With r2SCAN, we obtain for N on O's site next to interstitial H in monoclinic ZrO2 [P21/c] (charge 0, on the O site with 3 Zr at 2.05 to 2.16 Å, atom: Zr with 6 O at 2.09 to 2.23 Å, 1 N at 2.13 Å and 1 H at 2.39 Å, 2.1 Å from the defect) a Zr Bader charge q (ground state) of 2.62 e and a Δq_Bader(Zr) relative to the pristine bulk of -0.04 e.